Calculated properties

We ran r²SCAN on the scandium niobium nitride ScNb$_{3}$N$_{3}$ in Pm$\bar{3}$m and found that its bulk modulus K is 272 GPa.
We ran r²SCAN on Ca6Pd3RhO12 in P-1 and found that its shear modulus μ is 50 GPa and its Young's modulus is 130 GPa.